{"compound": "L12 AgPt3", "space_group": "Pm-3m", "method": "PET-OMAD-S (machine-learned potential)", "θD^el [K]": 250.8}
{"compound": "Ge3Si2C", "space_group": "Imm2", "method": "PET-MAD-S 1.6 (machine-learned potential)", "θD^el [K]": 470.7}
{"compound": "AlGaSb2", "space_group": "P-4m2", "method": "PET-OMat-S (machine-learned potential)", "θD^el [K]": 267.9}
{"compound": "Be2Mg3O5", "space_group": "Imm2", "method": "MACE-MPA-0+D3(BJ) (machine-learned potential)", "θD^el [K]": 687.5}
{"compound": "La2CoNi7Zn2", "space_group": "P-6m2", "method": "PET-OMat-S (machine-learned potential)", "θD^el [K]": 344.9}
{"compound": "CuAu-ordered AlGaN2", "space_group": "P-4m2", "method": "PET-OMat-S (machine-learned potential)", "θD^el [K]": 736.1}
{"compound": "NaAgLi2S2", "space_group": "P-4m2", "method": "GGA-PBE", "θD^el [K]": 279.6}
{"compound": "Na4InVO6", "space_group": "Cm", "method": "PET-OMAD-S+D3(BJ) (machine-learned potential)", "θD^el [K]": 340.4}